Computed values

r²SCAN predicts that ordered Sr0.5Ca0.5La (space group No. 99) has a net magnetic moment of 0.00 μB/atom.